Simulation summary

EAM (force field) predicts that Co7 Mo3 W3 (space group R3m) has a frequency of the lowest Γ-point optical mode (negative values denote imaginary frequencies) of 69.75 cm^-1.
Stillinger-Weber (force field) gives HgZn3S4 (space group P-4m2) (+2.4% biaxial strain in the (001) plane) a frequency of the lowest Γ-point optical mode (negative values denote imaginary frequencies) of 50.09 cm^-1.
PET-MAD-S 1.6 (machine-learned potential) gives As2 Ga1 In2 Sb1 (space group I4mm) a frequency of the lowest Γ-point optical mode (negative values denote imaginary frequencies) of -98.02 cm^-1.
PET-OMat-S (machine-learned potential) gives Bi1 P1 (space group R3m) a frequency of the lowest Γ-point optical mode (negative values denote imaginary frequencies) of 160.5 cm^-1.
PBEsol gives Cd3BeS2Se2 (space group Cmm2) a frequency of the lowest Γ-point optical mode (negative values denote imaginary frequencies) of 47.91 cm^-1.
PET-OMat-S (machine-learned potential) predicts that Hf3Nb3C2N4 (space group Cm) has a frequency of the lowest Γ-point optical mode (negative values denote imaginary frequencies) of 77.91 cm^-1.
PBEsol predicts that stannite Cu2CdSiTe4 (space group I-42m) (at 4 GPa) has a frequency of the lowest Γ-point optical mode (negative values denote imaginary frequencies) of 31.80 cm^-1.
EAM (force field) predicts that Pt3Pd2Ni2 (space group R3m) has a frequency of the lowest Γ-point optical mode (negative values denote imaginary frequencies) of 39.76 cm^-1.
rev-vdW-DF2 gives alpha′-Ag3In a frequency of the lowest Γ-point optical mode (negative values denote imaginary frequencies) of 90.17 cm^-1.
MACE-MPA-0 (machine-learned potential) predicts that In1 N3 Sc2 (space group Immm) has a frequency of the lowest Γ-point optical mode (negative values denote imaginary frequencies) of 130.9 cm^-1.
LDA gives ordered Hf0.5Zr0.5O2 (space group P-4m2) a frequency of the lowest Γ-point optical mode (negative values denote imaginary frequencies) of 111.7 cm^-1.
PBEsol predicts that Al1 Ga2 N4 Sc1 (space group P-42m) (at 16 GPa) has a frequency of the lowest Γ-point optical mode (negative values denote imaginary frequencies) of 180.0 cm^-1 and an average high-frequency dielectric constant of 5.838.
PET-OMAD-S (machine-learned potential) predicts that Hf1 Si6 Ta2 (space group C222) has a frequency of the lowest Γ-point optical mode (negative values denote imaginary frequencies) of 102.6 cm^-1.
PET-OMat-S (machine-learned potential) predicts that Ba1 Ga4 Sr1 Te8 (space group C2) has a frequency of the lowest Γ-point optical mode (negative values denote imaginary frequencies) of 30.18 cm^-1.
SevenNet-l3i5 (machine-learned potential) gives O6 Pb2 Sn1 Zr1 (space group R3m) a frequency of the lowest Γ-point optical mode (negative values denote imaginary frequencies) of -94.04 cm^-1.
MACE-MPA-0 (machine-learned potential) predicts that Ge2 Si1 Ta1 (space group P3m1) (remark: doubtful: it relaxed to a cell whose proportions differ from the given one's by over 8%) has a frequency of the lowest Γ-point optical mode (negative values denote imaginary frequencies) of -42.27 cm^-1.